Within r²SCAN+rVV10//rev-vdW-DF2, Ru(Me-amd)2(CO)2 adsorbed on Ru(10-15) precovered with 23.6 B per nm² (1.69 nm² cell, Me-amd: N,N'-dimethylacetamidinate) (remark: the same calculation in rev-vdW-DF2 missed its lab check on clean surfaces; an adsorbed state may be short-lived; the search may have missed a lower arrangement of the layer; the clean surface was searched harder than the layer; it binds differently on the clean surface) is found to have a coverage-induced change in adsorption energy from the clean surface (positive if weaker) of 2.81 eV.

CH2 on Ir(111) with 7.8 preadsorbed Cl atoms per nm² (surface cell area 1.03 nm²) was studied in RPBE//rev-vdW-DF2 (remark: the same calculation in rev-vdW-DF2 missed its lab check on clean surfaces; the layer rearranges into a higher form than its reference, and a lower one may exist; an adsorbed state may be short-lived; the search may have missed a lower arrangement of the layer), where its coverage-induced change in adsorption energy from the clean surface (positive if weaker) equals 0.92 eV.

Within optB88-vdW//rev-vdW-DF2, AlCl3 on aluminum-terminated γ-TiAl(110) with a pre-existing iodine coverage of 6.6 atoms per nm² (surface cell area 1.37 nm²) (remark: the same calculation in rev-vdW-DF2 missed its lab check on clean surfaces; the surface itself rearranges; may include a further rebuilding of the surface; it binds differently on the clean surface) is found to have a coverage-induced change in adsorption energy from the clean surface (positive if weaker) of 1.09 eV.

CH3(ads) on Rh(211) with an initial acetylacetonate coverage of 1.7 per nm² (1.78 nm² cell, acac: acetylacetonate) was studied in RPBE//rev-vdW-DF2 (remark: the same calculation in rev-vdW-DF2 missed its lab check on clean surfaces; the clean surface's cell may differ in width), where its coverage-induced change in adsorption energy from the clean surface (positive if weaker) equals 0.05 eV.

Within rev-vdW-DF2, Al(CH3)2 on Al/Sc-terminated Al3Sc(111) with 2.5 Me-amd nm⁻² preadsorbed (2.03 nm² cell, Me-amd: N,N'-dimethylacetamidinate) (remark: this method missed its lab check on clean surfaces; the clean surface's cell may differ in width) is found to have a coverage-induced change in adsorption energy from the clean surface (positive if weaker) of -0.03 eV.

a MoF5 adsorbate on Si-terminated Mo3Si(110) bearing 14.8 H atoms nm⁻² (surface cell area 1.35 nm²) was studied in RPBE//rev-vdW-DF2 (remark: the same calculation in rev-vdW-DF2 missed its lab check on clean surfaces; the layer rearranges into a higher form than its reference, and a lower one may exist; it may split as it lands; an adsorbed state may be short-lived), where its coverage-induced change in adsorption energy from the clean surface (positive if weaker) equals 0.32 eV.

Within r²SCAN+rVV10//rev-vdW-DF2, SiHCl3 adsorbed on Si-terminated MnP-type RhSi(011) (axes b < a < c) precovered with 3.8 PF3 per nm² (surface cell area 1.58 nm²) (remark: the same calculation in rev-vdW-DF2 missed its lab check on clean surfaces; it binds differently on the clean surface) is found to have a coverage-induced change in adsorption energy from the clean surface (positive if weaker) of 0.09 eV.

Within optB88-vdW//rev-vdW-DF2, Zn(C2H5)2 on Mo(110) with 5.3 preadsorbed I atoms per nm² (surface cell area 1.12 nm²) (remark: the same calculation in rev-vdW-DF2 missed its lab check on clean surfaces; an adsorbed state may be short-lived; it may split as it lands) is found to have a coverage-induced change in adsorption energy from the clean surface (positive if weaker) of 0.80 eV.